Simulation summary

r2SCAN+rVV10 on rev-vdW-DF2 geometries predicts that an ordered monolayer of C6H6O (R-OH → RO* + H*, R = phenyl, H* on a surface anion) on clean rutile TiO2 (110) surface (remark: not checked against measurements; sensitive to the slab's thickness; a small difference, which magnifies errors; at one density or more, not every molecule is bonded to the surface; at one density or more, protons moved, so the layer isn't quite the equation's product) has a reaction energy per additional molecule as coverage goes from 3.49 to 5.23 nm⁻² (negative if favourable) of -0.5 eV. r2SCAN+rVV10 predicts that a shorted capacitor of tetragonal (P4mm) PbTiO3 (001) on SrO-ended SrRuO3(001) and under Pd(001) (17 cation planes thick, ending in TiO2, cubic perovskite SrRuO3 and fcc Pd strained to fit the film, abrupt single-domain model, at the bottom electrode) (remark: this method missed its lab check; sensitive to spin; a band edge is near the Fermi level in r2SCAN+rVV10, so carriers may spill into the film; carriers spilled into the film in r2SCAN+rVV10, so barriers and fields reflect a pinned band edge, not the interface; includes any change in the interface's bonding) has a ΔΦ_B for electrons (P away from electrode − P toward electrode) of 1.80 eV and an effective interfacial screening length of 0.148 Å.